DFT results

Formula & Symmetry & Functional & Result \\
\hline
YPt$_2$Cu$_2$ & I4/mmm & r2SCAN & average QTAIM charge of Y 1.87 e; average QTAIM charge of Pt -1.12 e; average QTAIM charge of Cu 0.18 e \\
Sr2ScAlS5 & Cmc2_1 & r2SCAN & abs(C$_Q$) for Al 5.52 MHz; highest NQR transition frequency for Al 1.51 MHz \\
Li$_2$MnSiO$_4$ & Pc & HSE06 & largest sphere-integrated Mn moment magnitude 4.07 μ_B \\
Sr$_2$MgRh$_4$Ga$_3$ & P$\bar{4}$m2 & r2SCAN & orbital-resolved DOS at E$_F$ for Sr 4d (eV⁻¹ per Sr atom) 0.21; orbital-resolved DOS at E$_F$ for Rh 4d (eV⁻¹ per Rh atom) 0.33; orbital-resolved DOS at E$_F$ for Ga 4s (eV⁻¹ per Ga atom) 0.056; orbital-resolved DOS at E$_F$ for Ga 4p (eV⁻¹ per Ga atom) 0.36 \\
Cu$_2$Au$_6$Ga & P4$_2$/mnm & r2SCAN & Im ε$_{inter}$ at ħω = 3 eV 8.8; Im ε$_{inter}$ at ħω = 5 eV 5.6 \\
Sr$_2$Au$_3$ZnGe$_4$ & P$\bar{4}$m2 & r2SCAN & nearest-neighbour Au–Ge distance 2.55 Å; nearest-neighbour Zn–Ge distance 2.63 Å; nearest-neighbour Sr–Ge distance 3.36 Å \\
V$_7$Fe$_6$ & R$\bar{3}$m & r2SCAN & average QTAIM charge of V 0.64 e; average QTAIM charge of Fe -0.75 e \\
Y$_3$Ni$_6$Sn$_5$ & Immm & r2SCAN & width of the photon-energy range with hyperbolic dispersion 0.00 eV; mean interband ε″ (800–2500 nm) 32 \\
K3AuI & P21/m & r²SCAN+rVV10 & plasma frequency 1.79 eV; RMS Fermi velocity 4.56 ×10⁵ m/s; product of electrical resistivity ρ and carrier mean free path λ 73.2 ×10⁻¹⁶ Ω m²; smallest intraband plasma frequency 0.81 eV; ω$_p$,max 2.30 eV; ρλ product along the best axis 45.4 ×10⁻¹⁶ Ω m² \\
NaBiCoCl$_6$ & P$\bar{3}$1c & r²SCAN+U+rVV10 & formation energy relative to the convex hull 13 meV/atom; volumetric mass density 3.70 g/cm3; E$_{form}$ (SOC) -1.266 eV/atom \\
WMoNiB2 & Imm2 & r2SCAN & Fermi-level DOS including spin-orbit effects 0.29 per eV per atom \\
Zr$_3$Pd$_4$In$_2$ & P$\bar{3}$m1 & r2SCAN & average Bader volume of Zr 14.8 Å^3; average Bader volume of Pd 20.6 Å^3; average Bader volume of In 19.1 Å^3 \\
GaIrS$_3$ & P2$_1$/m & r²SCAN+rVV10 & formation energy relative to the convex hull 90 meV/atom; cohesive energy (E$_{coh}$) 4.55 eV/atom; volumetric mass density 5.94 g/cm3; E$_{form}$ (SOC) -0.578 eV/atom \\
C$_6$H$_7$ClCoN$_2$O$_3$ & P2$_1$/c & r²SCAN+rVV10 shifted to the HSE06 gap & refractive index at 589 nm at 25° to the c axis 1.71; n$_b$(589 nm) 1.82; refractive index at 589 nm in a direction 55° from the a axis 2.01 \\
Ca$_2$Rh$_3$Cu & R$\bar{3}$m & r2SCAN & nearest-neighbour Rh–Cu distance 2.61 Å; nearest-neighbour Ca–Rh distance 3.07 Å \\
Pd$_2$Te$_3$ & Pmmn & r²SCAN+rVV10 & nearest-neighbour Pd–Te distance 2.61 Å \\
Ca$_2$AuSb & P4/mmm & r²SCAN+rVV10 & volume-specific absorption cross-section σ$_{abs}$/V of a small sphere in H₂O (400–700 nm) 29 μm²/μm³; volume-specific absorption cross-section σ$_{abs}$/V of a small sphere in H₂O (700–1350 nm) 3.2 μm²/μm³ \\
CeYO$_2$Te & I4mm & r2SCAN & cell volume per atom 20.4 Å^3/atom \\
La$_3$Ga$_4$Al$_7$ & C2/m & r2SCAN & average Bader volume of La 22.8 Å^3; average Bader volume of Ga 25.6 Å^3; average Bader volume of Al 16.7 Å^3 \\
Pd$_4$Pt$_3$ & C2/m & r2SCAN & elastic modulus c$_{11}$ 320 GPa; elastic modulus c$_{12}$ 133 GPa; elastic modulus c$_{13}$ 193 GPa; elastic modulus c$_{22}$ 375 GPa; elastic modulus c$_{23}$ 116 GPa; elastic modulus c$_{33}$ 331 GPa \\
Rb$_2$Ca$_2$BiP & P4mm & r²SCAN+rVV10 & principal EFG component V$_{zz}$ at the Ca site -2.40 ×10²¹ V/m²; η of the EFG at Ca 0.61; abs(C$_Q$) for Ca 2.36 MHz; highest NQR transition frequency for Ca 0.487 MHz; principal EFG component V$_{zz}$ at the Bi site 18.4 ×10²¹ V/m²; η of the EFG at Bi 0.00 \\
Mg$_3$Rh$_4$Sn & R$\bar{3}$m & r2SCAN & real part of the dielectric function at 633 nm -3.8; imaginary dielectric function ε$_2$(633 nm) 16 \\
Y$_{11}$Nb$_3$O$_{24}$ & P1 & HSE06 & computed direct gap E$_g$^dir 4.88 eV; computed fundamental gap including spin–orbit effects 4.81 eV \\
BaGdZn$_3$GaO$_7$ & P6$_3$mc & r2SCAN & principal EFG component V$_{zz}$ at the Ba site -2.10 ×10²¹ V/m²; η of the EFG at Ba 0.00; abs(C$_Q$) for Ba 12.0 MHz; highest NQR transition frequency for Ba 6.00 MHz; principal EFG component V$_{zz}$ at the Gd site -0.63 ×10²¹ V/m²; η of the EFG at Gd 0.00 \\
Li2CeSe3 & C2/m & r²SCAN shifted to the HSE06 gap & refractive index n for 589 nm light polarised normal to (001) 3.59; refractive index at 589 nm for light polarized along a 4.03; n$_b$(589 nm) 4.05 \\
Sr$_4$HfTi$_3$O$_{12}$ & Cmmm & r2SCAN & energy separation ΔE to the next valence band 0.00 eV \\
La$_6$AsTe$_5$ & C2/m & r²SCAN+rVV10 & bulk elastic modulus 61 GPa \\
FrAuI$_2$Cl & I4/mmm & r²SCAN+rVV10 & average QTAIM charge of Fr 0.85 e; average QTAIM charge of Au 0.23 e; average QTAIM charge of I -0.27 e; average QTAIM charge of Cl -0.55 e \\
Cd3Al2Si3O12 & Ia-3d & r2SCAN & bulk elastic modulus 181 GPa \\
Ca$_2$PtCu$_2$ & Immm & r2SCAN & reflectivity (450 nm) 46 %; reflectivity (550 nm) 44 %; reflectivity (633 nm) 51 %; reflectivity (650 nm) 52 % \\
Y$_4$As$_3$Te & P6$_3$/mmc & r²SCAN+rVV10 & Fermi-level DOS including spin-orbit effects 0.22 per eV per atom \\
Sr2AgZn3Sn4 & P-4m2 & r2SCAN & Im ε$_{inter}$ at ħω = 3 eV 19; Im ε$_{inter}$ at ħω = 5 eV 5.2 \\